First-principles data

Compound  Symmetry  Theory  Result  lab value
orthorhombic yttrium nickel rhodium boride (Y2NiRh4B4)  Fmmm  r2SCAN  formation enthalpy -0.7 eV atom⁻¹  -
monoclinic ScZr6Rh2 intermetallic  C2/m  r2SCAN  L* (CIELAB colour) 81; a* value 0.00; yellowness (b*) 4; CIELAB chroma 4  -
orthorhombic gadolinium uranium nitride (Gd2UN4)  Pbam  r2SCAN shifted to the HSE06 gap  n(0) 2.78; clamped-ion dielectric permittivity ε(∞) 7.71; n at 589 nm 2.98; zero-frequency electronic birefringence Δn(0) 0.055; optical anisotropy Δn (589 nm) 0.058; direct-transition absorption onset at α = 1 × 10⁴ cm⁻¹ 2.80 eV  -
Bi2Te3  C2/m  r2SCAN+rVV10  formation enthalpy -0.2 eV atom⁻¹  Bi2Te3 (R-3m): formation enthalpy -78.24 kJ/mol, or -0.1622 eV/atom (298 K)